{"compound": "ordered Cd0.5Zn0.5S", "space_group": "Pmc21", "system": "(010) slab, 20.6 Å thick film", "method": "DFT-LDA", "electron affinity χ [eV]": 4.52}
{"compound": "Sn2SSe3", "space_group": "P-1", "system": "sheet, 1 layer", "method": "r2SCAN+D3(BJ)", "electron affinity χ [eV]": 5.25}
{"compound": "ordered InSe0.75S0.25", "system": "As at the Se position (site 3 of 3) in a sheet, 1 out of 12", "method": "HISS", "remark": "doubtful", "electron affinity χ [eV]": 5.48}
{"compound": "Br2Cl2MgRb2", "space_group": "I4/mmm", "system": "(001) slab, 8.4 Å thick film", "method": "HSE", "electron affinity χ [eV]": 1.25}
{"compound": "RhBi2", "space_group": "P21/c", "system": "(010) surface, 6.8 Å film", "method": "r²SCAN", "electron affinity χ [eV]": 4.06}
{"compound": "Cd2Hg2STe3", "space_group": "R3m", "system": "(11-20) slab, 6.7 Å thick film", "method": "PBEsol+D3(BJ)", "electron affinity χ [eV]": 3.89}
{"compound": "Ge2PtS2Te2", "space_group": "C2/m", "system": "two-dimensional (2D) nanosheet, 1 ML", "method": "rVV10", "electron affinity χ [eV]": 5.24}
{"compound": "MoPt2Se8V", "space_group": "P2", "system": "two-dimensional (2D) nanosheet, 2L", "method": "rVV10", "electron affinity χ [eV]": 4.93}
{"compound": "BiLiSr", "space_group": "Pnma", "system": "(100) slab, 12.1 Å thick film", "method": "GGA-PBEsol", "electron affinity χ [eV]": 3.21}
{"compound": "CSc4Sn2", "space_group": "I4/mmm", "system": "(001) slab, 7.4 Å thick film", "method": "MS0", "electron affinity χ [eV]": 3.42}
{"compound": "FrGaS2", "space_group": "C2/c", "system": "(001) slab, 5.4 Å thick film", "method": "HSE", "electron affinity χ [eV]": 1.77}
{"compound": "wurtzite InN", "space_group": "P63mc", "system": "(10-10) surface, 12.3 Å film", "method": "GGA-PBEsol", "electron affinity χ [eV]": 4.98, "experiment": "InN (P63mc): electron affinity 5.8 eV (approximate value)"}